Calculated properties

At the r²SCAN level, HfNiPtCu (I-4m2) shows a ratio of absorption cross-section to particle volume for a small sphere suspended in water at wavelengths of 400 to 700 nm of 11 μm²/μm³ and a ratio of absorption cross-section to particle volume for a small sphere suspended in water at wavelengths of 700 to 1350 nm of 3.9 μm²/μm³.
According to r²SCAN, B₂Ni₇Tb₃ (No. 194) has a ratio of absorption cross-section to particle volume for a small sphere suspended in water at wavelengths of 400 to 700 nm of 15 μm²/μm³ and a ratio of absorption cross-section to particle volume for a small sphere suspended in water at wavelengths of 700 to 1350 nm of 4.2 μm²/μm³.
At the r²SCAN level, CuPtRuSi (No. 216) shows a ratio of absorption cross-section to particle volume for a small sphere suspended in water at wavelengths of 400 to 700 nm of 17 μm²/μm³ and a ratio of absorption cross-section to particle volume for a small sphere suspended in water at wavelengths of 700 to 1350 nm of 5.9 μm²/μm³.
According to r²SCAN, MoTa₃ (No. 71) has a ratio of absorption cross-section to particle volume for a small sphere suspended in water at wavelengths of 400 to 700 nm of 13 μm²/μm³ and a ratio of absorption cross-section to particle volume for a small sphere suspended in water at wavelengths of 700 to 1350 nm of 4.6 μm²/μm³.
According to r²SCAN, BiO₆Re₂ (No. 15) has a ratio of absorption cross-section to particle volume for a small sphere suspended in water at wavelengths of 400 to 700 nm of 14 μm²/μm³ and a ratio of absorption cross-section to particle volume for a small sphere suspended in water at wavelengths of 700 to 1350 nm of 12 μm²/μm³.
At the r²SCAN level, B₄DyOs (No. 55) shows a ratio of absorption cross-section to particle volume for a small sphere suspended in water at wavelengths of 400 to 700 nm of 10 μm²/μm³ and a ratio of absorption cross-section to particle volume for a small sphere suspended in water at wavelengths of 700 to 1350 nm of 6.8 μm²/μm³.
According to r²SCAN, Ag₂InSr₂ (No. 15) has a ratio of absorption cross-section to particle volume for a small sphere suspended in water at wavelengths of 400 to 700 nm of 36 μm²/μm³ and a ratio of absorption cross-section to particle volume for a small sphere suspended in water at wavelengths of 700 to 1350 nm of 5.2 μm²/μm³.
According to r²SCAN, Al₈Ca₃Mg (No. 160) has a ratio of absorption cross-section to particle volume for a small sphere suspended in water at wavelengths of 400 to 700 nm of 14 μm²/μm³ and a ratio of absorption cross-section to particle volume for a small sphere suspended in water at wavelengths of 700 to 1350 nm of 4.0 μm²/μm³.
At the r²SCAN level, Rh₃Zr₇ (No. 186) shows a ratio of absorption cross-section to particle volume for a small sphere suspended in water at wavelengths of 400 to 700 nm of 14 μm²/μm³ and a ratio of absorption cross-section to particle volume for a small sphere suspended in water at wavelengths of 700 to 1350 nm of 4.1 μm²/μm³.
According to r²SCAN, AuPaRu₂ (No. 123) has a ratio of absorption cross-section to particle volume for a small sphere suspended in water at wavelengths of 400 to 700 nm of 9.7 μm²/μm³ and a ratio of absorption cross-section to particle volume for a small sphere suspended in water at wavelengths of 700 to 1350 nm of 5.2 μm²/μm³.
According to r²SCAN, Ir₄MoTi₅ (No. 123) has a ratio of absorption cross-section to particle volume for a small sphere suspended in water at wavelengths of 400 to 700 nm of 10 μm²/μm³ and a ratio of absorption cross-section to particle volume for a small sphere suspended in water at wavelengths of 700 to 1350 nm of 4.5 μm²/μm³.
At the r2SCAN+rVV10 level, Sb₂SeSnY₄ (No. 10) shows a ratio of absorption cross-section to particle volume for a small sphere suspended in water at wavelengths of 400 to 700 nm of 14 μm²/μm³ and a ratio of absorption cross-section to particle volume for a small sphere suspended in water at wavelengths of 700 to 1350 nm of 6.9 μm²/μm³.
According to r²SCAN, Pt₆SnY₂ (No. 12) has a ratio of absorption cross-section to particle volume for a small sphere suspended in water at wavelengths of 400 to 700 nm of 15 μm²/μm³ and a ratio of absorption cross-section to particle volume for a small sphere suspended in water at wavelengths of 700 to 1350 nm of 4.6 μm²/μm³.
According to r²SCAN, AlMg₄Pt₂Si (No. 187) has a ratio of absorption cross-section to particle volume for a small sphere suspended in water at wavelengths of 400 to 700 nm of 16 μm²/μm³ and a ratio of absorption cross-section to particle volume for a small sphere suspended in water at wavelengths of 700 to 1350 nm of 5.5 μm²/μm³.
At the r²SCAN level, Ca₂Ga₃Pt₄Y (No. 115) shows a ratio of absorption cross-section to particle volume for a small sphere suspended in water at wavelengths of 400 to 700 nm of 23 μm²/μm³ and a ratio of absorption cross-section to particle volume for a small sphere suspended in water at wavelengths of 700 to 1350 nm of 6.0 μm²/μm³.
At the r²SCAN level, GaRhZn₄ (No. 15) shows a ratio of absorption cross-section to particle volume for a small sphere suspended in water at wavelengths of 400 to 700 nm of 11 μm²/μm³ and a ratio of absorption cross-section to particle volume for a small sphere suspended in water at wavelengths of 700 to 1350 nm of 3.9 μm²/μm³.